Compound; Symmetry; Functional; Remark; Calculated E_gap [eV]
Mg₂ZnAl₂; P2/m; MS0; doubtful: it relaxed to a cell whose proportions differ from the given one's by over 8%; 0.0